Computed values

* CaAg2Au3 [R3m]: TPSS (remark: doubtful: it includes the strain energy of another functional's geometry) formation energy from the elements -0.33 eV atom⁻¹
* CuAg8 [I4/mmm]: HSE formation energy from the elements 0.03 eV atom⁻¹
* KBrF2 [P63/mmc]: r²SCAN formation energy from the elements -1.92 eV atom⁻¹
* Hf2SnSiO8 [I-4m2]: MACE-MPA-0 (machine-learned potential) formation energy from the elements -2.91 eV atom⁻¹
* inverse Heusler Ti2CoGa: OFR2 formation energy from the elements -0.31 eV atom⁻¹
* Si2CGe [P-4m2]: SG4 formation energy from the elements 0.24 eV atom⁻¹
* TaNbTi2C2 [P3m1]: MACE-MPA-0 (machine-learned potential) formation energy from the elements -0.64 eV atom⁻¹
* KCaAs [P4/nmm]: SevenNet-l3i5 (machine-learned potential) formation energy from the elements -0.85 eV atom⁻¹
* Ca2ZnO3 [C2/m]: BEEF-vdW formation energy from the elements -2.45 eV atom⁻¹
* NbOsSb [F-43m]: GAM formation energy from the elements 0.08 eV atom⁻¹
* Hg4Zn4Se3S5 [P1]: MACE-MPA-0 (machine-learned potential) formation energy from the elements -0.46 eV atom⁻¹
* Bi3SbSe6 [Pm]: rVV10 formation energy from the elements -0.35 eV atom⁻¹
* CuInAlGa3O8 [R3m]: HSE (remark: doubtful: it includes the strain energy of another functional's geometry) formation energy from the elements -1.93 eV atom⁻¹
* HfSeH2 [Pmn21]: AM05 (remark: doubtful: it includes the strain energy of another functional's geometry) formation energy from the elements -0.78 eV atom⁻¹
* Sc3AlGeO8 [Cm]: MACE-MPA-0+D3(BJ) (machine-learned potential) formation energy from the elements -3.11 eV atom⁻¹
* RhIn2 [I4/mcm]: BEEF-vdW formation energy from the elements -0.31 eV atom⁻¹
* MgScNO [Pmma]: SCAN (remark: doubtful: it includes the strain energy of another functional's geometry) formation energy from the elements -2.49 eV atom⁻¹
* CaLa2TiO6 [R3]: r²SCAN (remark: doubtful) formation energy from the elements -3.56 eV atom⁻¹
* CsKSb2SSe3 [P1]: GAM formation energy from the elements -0.65 eV atom⁻¹
* YCdSi [P-62m]: r²SCAN formation energy from the elements -0.50 eV atom⁻¹
* Mg6Rh2Pd [P-3m1]: LDA (remark: doubtful: it includes the strain energy of another functional's geometry) formation energy from the elements -0.41 eV atom⁻¹
* SrLiSb [P-6m2]: optB88-vdW formation energy from the elements -0.92 eV atom⁻¹
* LaOsSi3 [I4mm]: mBEEF formation energy from the elements -0.57 eV atom⁻¹
* BeCdZn2Se4 [Pmm2]: LDA (remark: doubtful: it includes the strain energy of another functional's geometry) formation energy from the elements -0.63 eV atom⁻¹